{"formula": "trigonal plutonium(III) oxysulfide(112̄0)", "sg": "P3̄m1", "case": "7.6 Å film", "xc": "DFT-r2SCAN", "remark": "doubtful: the cell isn't fully relaxed", "largest local spin magnetic moment μ_spin [μB]": 5.031}
{"formula": "tetragonal europium hydride bromide(100)", "sg": "P4/nmm", "case": "10.1 Å film", "xc": "DFT-HSE06", "largest local spin magnetic moment μ_spin [μB]": 6.731}
{"formula": "Na2ScCrSe4", "sg": "P2/m", "xc": "DFT-PBEsol", "largest local spin magnetic moment μ_spin [μB]": 2.926}
{"formula": "trigonal Li₃PrSb₂(101̄0)", "sg": "P3̄m1", "case": "3.9 Å film", "xc": "MGGAC", "largest local spin magnetic moment μ_spin [μB]": 2.078}